Simulation summary

Crystal  System  Theory  Remark  d_min(Mo–Mo) [Å]  Longest Mo–Mo bond [Å]  Mo(surface)-Xe(adsorbate) bond distance [Å]
clean (110) surface of molybdenum  surface Mo atom (bonded to 10 Mo, and to Xe of the adsorbate; level with the adsorbate-free surface's top heavy atom) beside reacted XeF2 (split into Xe (on Mo) and 2 × F (on Mo)), adsorption density 0.89 nm⁻²  r²SCAN+rVV10  other products may be lower  2.65  3.16  3.21